## ceria (CeO2), Ag in an interstitial position (Ag_i)
r2SCAN with HSE06 band edges results
remark: a lower state may be missing; such peaks were too low in GaN
PL peak position for radiative electron capture by the +2 charge state: 2.08 eV

## gamma-InSe, Ni in an interstitial position (Ni_i)
r2SCAN+rVV10 with HSE06 band edges results
remark: a lower state may be missing; such peaks were too low in GaN
PL peak position for radiative electron capture by the +1 charge state: 0.68 eV

## Al1 In1 P2 (P-4m2), Ru replacing In (RuIn)
r2SCAN with HSE06 band edges results
remark: such peaks were too low in GaN
PL peak position for radiative electron capture by the +1 charge state: 1.10 eV

## zinc-blende ZnSe (F-43m), Pb on Zn's site
r2SCAN with HSE06 band edges results
remark: such peaks were too low in GaN
PL peak position for radiative electron capture by the +1 charge state: 1.18 eV

## rhombohedral LaAlO3 (R-3c), interstitial Ag
r2SCAN with HSE06 band edges results
remark: a lower state may be missing; such peaks were too low in GaN
PL peak position for radiative electron capture by the +2 charge state: 2.49 eV

## rhombohedral YOF (R-3m), Re replacing Y (ReY)
r2SCAN with HSE06 band edges results
remark: such peaks were too low in GaN
vertical emission energy for radiative hole capture by the +1 state: 2.03 eV

## alpha-quartz GeO2, Li replacing Ge (LiGe)
r2SCAN with HSE06 band edges results
remark: such peaks were too low in GaN
PL peak position for radiative electron capture by the 0 charge state: 1.74 eV

## corundum-type Ga2O3, Ar in an interstitial position (Ar_i)
r2SCAN with HSE06 band edges results
remark: the carriers may be the host's own; a lower state may be missing; such peaks were too low in GaN
PL peak position for radiative electron capture by the +1 charge state: 0.86 eV

## Cd1 Mg3 Te4 (P-43m), Sb replacing Te (SbTe), alloy with ordered site occupancies
r2SCAN+rVV10 with HSE06 band edges results
remark: such peaks were too low in GaN; this method missed its lab check on levels
PL peak position for radiative electron capture by the 0 charge state: 1.39 eV

## zinc-blende GaP (F-43m), Bi on Ga's site
r2SCAN with HSE06 band edges results
remark: such peaks were too low in GaN
PL peak position for radiative electron capture by the +1 charge state: 1.02 eV

## Mg1 Se8 Zn7 (F-43m), Ta replacing Zn (TaZn), ordered alloy, Wyckoff position 4b, coordinated by 4 Se at an average distance of 2.47 Å
r2SCAN with HSE06 band edges results
remark: such peaks were too low in GaN
PL peak position for radiative electron capture by the +2 charge state: 1.31 eV

## Hf1 O4 Zr1 (P-1), K replacing Hf (KHf), alloy with ordered site occupancies
r2SCAN with HSE06 band edges + a polaron self-interaction correction results
remark: a charge may not be stable; such peaks were too low in GaN
PL peak position for radiative electron capture by the -2 charge state: 2.25 eV

## Al3 As4 In1 (P-43m), Ru replacing Al (RuAl), alloy with ordered site occupancies
r2SCAN with HSE06 band edges results
remark: such peaks were too low in GaN
PL peak position for radiative electron capture by the +1 charge state: 1.15 eV

## rhombohedral BaTiO3 (R3m), Nb on Ti's site
r2SCAN with HSE06 band edges + a polaron self-interaction correction results
remark: such peaks were too low in GaN; this method missed its lab check on levels
vertical emission energy for radiative hole capture by the 0 state: 3.03 eV

## alpha-BeO, Bi replacing Be (BiBe)
r2SCAN with HSE06 band edges results
remark: such peaks were too low in GaN
vertical emission energy for radiative hole capture by the 0 state: 5.06 eV

## zinc-blende GeSi, Na replacing Ge (NaGe)
r2SCAN with HSE06 band edges results
remark: not converged with the cell's size; a charge may not be stable; such peaks were too low in GaN
vertical emission energy for radiative hole capture by the -1 state: 0.42 eV